Simulation summary

Ga4PAsSb2 [Cm] by MACE-MPA-0 (machine-learned potential) → shear modulus (Hill average) 30.35 GPa, Young's modulus (Hill average) 77.01 GPa, Poisson's ratio (Hill average) 0.269, Vickers hardness (empirical estimate) 4.582 GPa, longitudinal speed of sound in a polycrystal 4.353 km/s, transverse speed of sound in a polycrystal 2.447 km/s
zinc-blende SiGe [F-43m], at 4 GPa by DFT (LDA) → shear modulus (Hill average) 61.47 GPa, Young's modulus (Hill average) 153.6 GPa, elastic constant C11 161.8 GPa, elastic constant C12 72.25 GPa, elastic constant C44 76.01 GPa
MgZnGe2O6 [R3] by rigid-ion Morse (force field) → shear modulus (Hill average) 89.69 GPa, Young's modulus (Hill average) 232.4 GPa, elastic constant C11 383.4 GPa, elastic constant C12 147.9 GPa, elastic constant C13 88.81 GPa, elastic constant C33 309.1 GPa
ScSbSe3 [Pnma] by PET-OMat-S+D3(BJ) (machine-learned potential) → shear modulus (Hill average) 27.25 GPa, Young's modulus (Hill average) 69.60 GPa, Poisson's ratio (Hill average) 0.277
defect chalcopyrite cadmium gallium selenide by PBE+D3 → shear modulus (Hill average) 18.82 GPa, Young's modulus (Hill average) 48.31 GPa, elastic constant C11 53.18 GPa, elastic constant C12 27.81 GPa, elastic constant C13 30.53 GPa
LaAgOTe [P3m1] by SevenNet-l3i5+D3(BJ) (machine-learned potential) → shear modulus (Hill average) 10.05 GPa, Young's modulus (Hill average) 28.54 GPa, elastic constant C11 71.95 GPa, elastic constant C12 59.73 GPa, elastic constant C13 36.34 GPa, elastic constant C33 134.2 GPa
FeCoCdPb [P4mm] by SevenNet-l3i5 (machine-learned potential) → shear modulus (Hill average) 18.59 GPa, Young's modulus (Hill average) 52.36 GPa, elastic constant C11 108.5 GPa, elastic constant C12 95.56 GPa, elastic constant C13 85.84 GPa, elastic constant C33 109.3 GPa
Ga3PAs2 [P3m1] by DFT (r2SCAN) → shear modulus (Hill average) 49.86 GPa, Young's modulus (Hill average) 123.6 GPa, elastic constant C11 153.8 GPa, elastic constant C12 46.32 GPa, elastic constant C13 37.06 GPa
MgZnCl4 [P2/m] by MACE-MPA-0+D3(BJ) (machine-learned potential) → shear modulus (Hill average) 11.60 GPa, Young's modulus (Hill average) 29.11 GPa, Poisson's ratio (Hill average) 0.255
RuCoSi4 [R-3m] by PET-OMat-S (machine-learned potential) → shear modulus (Hill average) 44.65 GPa, Young's modulus (Hill average) 122.5 GPa, elastic constant C11 202.6 GPa, elastic constant C12 118.3 GPa, elastic constant C13 143.8 GPa, elastic constant C33 221.4 GPa
Hf5CB4 [R-3m] by MACE-MPA-0 (machine-learned potential) → shear modulus (Hill average) 98.42 GPa, Young's modulus (Hill average) 251.9 GPa, elastic constant C11 305.5 GPa, elastic constant C12 106.7 GPa, elastic constant C13 149.2 GPa, elastic constant C33 296.5 GPa
PbGe [F-43m], in the PbSn lattice by PET-OMat-S (machine-learned potential) → shear modulus (Hill average) 14.76 GPa, Young's modulus (Hill average) 32.46 GPa, elastic constant C11 27.65 GPa, elastic constant C12 6.42 GPa, elastic constant C44 18.42 GPa